We ran LDA on a neutral interstitial F atom in bct C [No. 139] (supercell of 32 atoms) (remark: doubtful: the moment doesn't fit the electron count, so bands are partly filled on this k-mesh) and found that its total spin moment per cell is 0.562 Bohr magnetons and its maximum local spin moment is 0.056 Bohr magnetons.
We ran PBEsol on the (11-20) Co3Ge2 surface [No. 187] (t_film = 3.9 Å) and found that its work function is 4.82 eV.
When ordered Hf0.5Ti0.5SSe [No. 6] is calculated with PBEsol, the density of states N(E) averaged over approximately EF ± 0.4 eV is 0.206 states/eV per atom.
When the (110) Mg2SO surface [No. 123] (t_film = 19.4 Å) is calculated with PBE+D3(BJ), the ionisation energy is 5.55 eV.